1. PdCu5Zn6 (space group Cmmm): HISS N(E) within ~0.4 eV of EF 0.211 states/eV per atom
2. Rh2Pd (space group I4/mmm): BLYP (remark: doubtful: it includes the strain energy of another functional's geometry) enthalpy of formation 0.1 eV per atom
3. Hf2RuSi2 (space group C2/m), (010) surface, 4.0 Å film: optB88-vdW vacuum work function 4.6 eV
4. CrPt5 (110) surface (space group #123), 7.7 Å thick film: DFT (PBEsol) (remark: doubtful: the cells may be in different spin or electronic states, so their differences needn't come from the stated change) spin polarization around the Fermi energy -1.38 %, maximum spin magnetic moment on a single atom 2.717 μB
5. TlF, thin film exposing the (010) face, approx. thickness 9 Å, Cs instead of the outermost Tl: rMGGAC CBM depth below vacuum 0.4 eV
6. Pt7PdGe3Si5 (space group #6): DFT (PBEsol) N(E) within ~0.4 eV of EF 0.263 states/eV per atom
7. AuAl (100) surface (space group #62), 12.4 Å thick film: r2SCAN+SOC (remark: doubtful) N(E) within ~0.2 eV of EF 0.317 states/eV per atom
8. TaS2H (space group R3m), P substituting for S (site 1 of 2), 1 in 14: DFT-LDA (remark: doubtful: it includes the strain energy of another functional's geometry) substitution energy E_sub 2.4 eV
9. tetragonal perovskite BaTiO3, barium-site lutetium, 1 out of 8: DFT (PBEsol) computed largest energy gap near the Fermi level 2.037 eV, computed energy of the lowest unoccupied state relative to the highest occupied state 0.000 eV; vs experimental value: BaTiO3 (P4mm): band gap 3.2 eV (undoped)
10. Ba3SrMg8 (space group P3m1), K substituting for Ba (next to 3 Ba, 12 Mg and 1 Sr), 1 in 9: r2SCAN meta-GGA substitution energy E_sub 0.7 eV
11. Pd5Se4 (space group #14): DFT (PBEsol) lowest optical phonon frequency at Γ (imaginary shown as negative) 49.66 cm⁻¹
12. Al7As4Sb3 (space group #8), neutral antimony antisite on the arsenic site (site 1 of 4), 28-site supercell, all Δμ = 0 relative to the elemental phases: PET-OMAD-S (machine-learned potential) formation energy E_f 0.6 eV
13. LaSc2Al3 (110) surface (space group #123), 4.9 Å thick film: DFT (PBEsol) vacuum work function 3.2 eV
14. Rb2AuCuTe2, thin film exposing the (100) face, ca. 8 Å thick, in the ordered crystal's own setting, outermost Rb sites occupied by K: HSE06 hybrid DFT (remark: doubtful) absorptance of the freestanding film at 589 nm 1.165 %
15. Y4SiGeTe2 (space group #10), tellurium-site bismuth (site 1 of 2), 1 out of 8: HSE06 hybrid DFT substitution energy E_sub 1.9 eV
16. Co2Ge3O8 (110) surface (space group #12), 14.7 Å thick film: HSE12s maximum spin magnetic moment on a single atom 2.713 μB